DFT results

At the HSE06 level, a vacancy–carbon defect pair (V_O–C_O) in β-gallium(III) oxide (charge +1, spin 1/2, on the O site with 3 Ga at a mean 1.91 Å and the O site with 4 Ga at a mean 2.01 Å, about Cs symmetry, nucleus: Ga with 4 O at 1.88 to 2.17 Å and 1 C at 1.91 Å, 1.91 Å from the atom with the most spin, mean of 2 alike) (remark: this charge is never the stable one; the isotropic part lacks core polarization) shows a ⁶⁹Ga principal hyperfine coupling constant (smallest in magnitude) of -195 MHz, a ⁶⁹Ga A-tensor eigenvalue of intermediate magnitude of -205 MHz and a ⁶⁹Ga A-tensor eigenvalue of largest magnitude of -210 MHz.
According to HSE06, a zinc–gallium defect pair (Zn_Ga–Ga_Zn) in IGZO (InGaZnO4) (P2/m, #10) (Ga and Zn ordered in rows, charge +1, spin 1/2, about C1 symmetry, nucleus: Ga with 4 O at 1.86 to 1.90 Å, part of the defect, 4.17 Å from the atom with the most spin) (remark: the isotropic part lacks core polarization) has a ⁶⁹Ga principal hyperfine coupling constant (smallest in magnitude) of -2.14 MHz, a ⁶⁹Ga A-tensor eigenvalue of intermediate magnitude of -2.69 MHz and a ⁶⁹Ga A-tensor eigenvalue of largest magnitude of -2.82 MHz.
According to HSE06, interstitial P in zinc-blende GaP (F-43m) (charge 0, spin 1/2, about Cs symmetry, nucleus: Ga with 4 P at 2.33 to 2.41 Å, 2.78 Å from the atom with the most spin, mean of 2 alike) (remark: the isotropic part lacks core polarization) has a ⁶⁹Ga principal hyperfine coupling constant (smallest in magnitude) of 6.86 MHz, a ⁶⁹Ga A-tensor eigenvalue of intermediate magnitude of 13.1 MHz and a ⁶⁹Ga A-tensor eigenvalue of largest magnitude of 18.5 MHz.
According to HSE06, a vacancy–germanium defect pair (V_Ga–Ge_Ga) in gallium nitride (GaN) (charge -1, spin 1/2, about Cs symmetry, nucleus: Ga with 4 N at 1.92 to 1.98 Å, 1.92 Å from the atom with the most spin, mean of 2 alike) (remark: the isotropic part lacks core polarization) has a ⁶⁹Ga principal hyperfine coupling constant (smallest in magnitude) of -94.8 MHz, a ⁶⁹Ga A-tensor eigenvalue of intermediate magnitude of -97.2 MHz and a ⁶⁹Ga A-tensor eigenvalue of largest magnitude of -98.2 MHz.
According to HSE06, a vacancy of As next to interstitial H in zinc-blende GaAs (F-43m) (charge +1, spin 1/2, about Cs symmetry, nucleus: Ga with 4 As at 2.45 to 2.47 Å, 4.09 Å from the atom with the most spin, mean of 2 alike) (remark: this charge is never the stable one; the isotropic part lacks core polarization) has a ⁶⁹Ga principal hyperfine coupling constant (smallest in magnitude) of 87.5 MHz, a ⁶⁹Ga A-tensor eigenvalue of intermediate magnitude of 89.1 MHz and a ⁶⁹Ga A-tensor eigenvalue of largest magnitude of 102 MHz.